DFT results

Q: What does GGA-PBEsol give for PbGeSeO6 (P312)?
A: The elastic-constant Debye temperature T_D is 412.6 K.

Task: estimate the GGA-PBEsol result for Ga2Zn4La (Cmmm) (at p = 5 GPa).
Answer: elastic-constant Debye temperature T_D 332.8 K

Task: estimate the HSE06 hybrid DFT result for Bi2ZrSb (Cmc21).
Answer: elastic-constant Debye temperature T_D 223.8 K

Q: What does HSE06 hybrid DFT give for CdNb5 (Cmmm)?
A: The elastic-constant Debye temperature T_D is 317.3 K.